With r²SCAN with HSE06 band edges, we obtain for the F vacancy in cubic BaF2 an unpaired electron count at charge +1 of 0.00, an unpaired electron count at charge 0 of 1 and an unpaired electron count at charge -1 of 0.00.
With r²SCAN with HSE06 band edges, we obtain for La at the Ba position in tetragonal Ba2HfO4 (I4/mmm, no. 139) (remark: further charges may be stable) an unpaired electron count at charge +1 of 0.00 and an unpaired electron count at charge 0 of 1.